First-principles data

DFT-PBE predicts that lithium cyanamide [No. 139] has a formation energy per atom of -0.68 eV atom⁻¹.
r2SCAN+U predicts that Ba2FeAuO6 [No. 225] has a formation energy per atom of -1.80 eV atom⁻¹.
DFT-r2SCAN gives KCaSb [No. 129] a formation energy per atom of -0.99 eV atom⁻¹.
r2SCAN+U gives Pb2MnF6 [No. 139] a formation energy per atom of -2.65 eV atom⁻¹.